AlGaSi₂O₆ (No. 157)
functional: PBEsol+D3
remark: doubtful: it includes the strain energy of another functional's geometry
formation energy: -2.51 eV per atom

Na₂LiCoH₆ (No. 225)
functional: SevenNet-l3i5 (machine-learned potential)
formation energy: -0.23 eV per atom

Sr6N2OF3 (C2/m)
functional: SevenNet-0 (machine-learned potential)
formation energy: -2.19 eV per atom

SrRh₂Ga₂ (No. 70)
functional: GAM
remark: doubtful: it relaxed to a cell whose proportions differ from the given one's by over 8%
formation energy: -0.50 eV per atom

Al₆Sb₅As (No. 189)
functional: OFR2
formation energy: -0.04 eV per atom

Si₄C₃Sn (No. 160)
functional: PET-OMat-S (machine-learned potential)
formation energy: 0.33 eV per atom

Nb₅MoSn₂ (No. 115)
functional: DFT (LDA)
formation energy: -0.22 eV per atom

Ge₇Si₅C₂ (No. 160)
functional: DFT (LDA)
remark: doubtful: it includes the strain energy of another functional's geometry
formation energy: 0.36 eV per atom

NaLiTe (No. 189)
functional: DFT (LDA)
remark: doubtful: it includes the strain energy of another functional's geometry
formation energy: -1.03 eV per atom

SrMgPdGe₂ (No. 119)
functional: DFT-r2SCAN
formation energy: -0.65 eV per atom

Y₃Mn₂Ge₇ (No. 65)
functional: DFT-HSE06
formation energy: -0.21 eV per atom

CdSiPAs (Cc)
functional: SCAN+rVV10
remark: doubtful: it includes the strain energy of another functional's geometry
formation energy: -0.20 eV per atom

ScBiS3 (P21/m)
functional: DFT-r2SCAN
formation energy: -1.31 eV per atom

Cd₃HgSSe₃ (No. 38)
functional: MACE-MPA-0 (machine-learned potential)
formation energy: -0.52 eV per atom

RuCuAl₃ (No. 107)
functional: DFT-r2SCAN
formation energy: -0.48 eV per atom

Sr₂Ag₃ZnAl₄ (No. 115)
functional: r²SCAN-L
remark: doubtful: it includes the strain energy of another functional's geometry
formation energy: -0.24 eV per atom

Ag₃Pd₃InSb (No. 44)
functional: DFT-r2SCAN
formation energy: -0.21 eV per atom

ZrVSe₄ (No. 10)
functional: HSE06+D3(BJ)
remark: doubtful: it includes the strain energy of another functional's geometry
formation energy: -1.12 eV per atom

ZrSn₃S₇Se (No. 6), free-standing 2D crystal, 1-layer
functional: MACE-MPA-0+D3(BJ) (machine-learned potential)
formation energy: -0.67 eV per atom

RuCuAl₂ (No. 225)
functional: rev-vdW-DF2
remark: doubtful: it includes the strain energy of another functional's geometry
formation energy: -0.42 eV per atom

Sr₂CdPAs (No. 36)
functional: DFT-HSE06
remark: doubtful: it includes the strain energy of another functional's geometry
formation energy: -1.05 eV per atom

Sc₈AlInSe₂S₄ (No. 12)
functional: vdW-DF3-opt2
remark: doubtful: it includes the strain energy of another functional's geometry
formation energy: -1.50 eV per atom

chalcopyrite-ordered InGaAs₂
functional: r²SCAN+SOC
remark: doubtful: it includes the strain energy of another functional's geometry
formation energy: -0.42 eV per atom

Mg₂Zn₂Te₃Se (No. 6)
functional: DFT-PBEsol
formation energy: -0.67 eV per atom

CaMg₂Hf₉N₃ (No. 164)
functional: DFT-PBEsol
formation energy: -0.63 eV per atom

Cd2Zn3S2Se3 (Imm2)
functional: DFT-r2SCAN
formation energy: -0.84 eV per atom

BeSb2 (C2/c)
functional: vdW-DF3-opt1
remark: doubtful: it includes the strain energy of another functional's geometry
formation energy: 0.05 eV per atom

Ni2SnSb (Pbcm)
functional: DFT-r2SCAN
formation energy: -0.25 eV per atom

Ti2Nb4Mo8AlAg (C2/m)
functional: DFT-HSE06
formation energy: 0.10 eV per atom

Ru₄Ni (No. 71)
functional: DFT-r2SCAN
formation energy: 0.12 eV per atom

Y₂RhSn (No. 11)
functional: DFT (LDA)
remark: doubtful: it includes the strain energy of another functional's geometry
formation energy: -0.80 eV per atom

GaAl₄As₂Sb₃ (No. 8)
functional: MACE-MPA-0 (machine-learned potential)
formation energy: -0.26 eV per atom